First-principles data

Within optB88-vdW, La₆AlSb₂(101̄0) surface in P6̄2m (film 22.0 angstroms in thickness) (remark: doubtful: it includes the strain energy of another functional's geometry) is found to have a surface formation energy of 0.87 J m⁻².